DFT results

cubic calcium difluoride, migration of the copper interstitial, path: the lowest for long-range travel, charge +2
functional: DFT (r2SCAN)
remark: a rival form or path lies close; the supercell may bias an open shell's anisotropy; not checked against measurements
minimum ∂Em/∂ε_biax over orientations, (001) plane, tensile strain positive: -131 meV/%
strain derivative of the migration barrier for biaxial strain in the (001) plane (tensile positive), maximum over orientations: -27 meV/%
minimum strain derivative of the migration barrier over orientations, uniaxial stress along [110] (tensile strain positive): -59 meV/%
max. dE_m/dε over orientations (uniaxial stress ∥ [110], tensile ε > 0): 29 meV/%

tetragonal germanium oxide, migration of the iron interstitial, path: the lowest for long-range travel along one line, charge +2
functional: DFT (PBEsol)
remark: a change of spin could lower the barrier; the supercell may bias an open shell's anisotropy; not checked against measurements
rate of change of the diffusion barrier with equibiaxial tensile strain in the (001) plane: -83 meV/%
strain coefficient of the migration energy under uniaxial tension along [100]: -21 meV/%